Simulation summary

* Langmuir–Hinshelwood step MoO2F2* + B* → MoO2F* + BF* on the (110) surface of Mo precovered with 23.2 B per nm², simulation cell of 1.12 nm² in the surface plane: harmonic transition-state theory on r²SCAN+rVV10//rev-vdW-DF2 (remark: the same calculation in rev-vdW-DF2 missed its lab check on clean surfaces' barriers; may be too fast, as any rise to the separated fragments isn't counted) log10 of the forward rate constant in s⁻¹ at 200 °C, per site at unit coverages 5.3, log10 of the forward rate constant in s⁻¹ at 300 °C, per site at unit coverages 6.5, log10 of the forward rate constant in s⁻¹ at 400 °C, per site at unit coverages 7.4
* CCHC(C)CHCHCC* → CCHCHC(C)CHC* + C* on Ru(0001): harmonic transition-state theory on r²SCAN+rVV10//rev-vdW-DF2 (remark: the same calculation in rev-vdW-DF2 missed its lab check on barriers) log₁₀ of the forward rate constant kf (s⁻¹) at 200 °C 2.1, log₁₀ of the forward rate constant kf (s⁻¹) at 300 °C 4.1, log₁₀ of the forward rate constant kf (s⁻¹) at 400 °C 5.5, log10 of the reverse rate constant in s⁻¹ at 300 °C, per site at unit coverages -1.9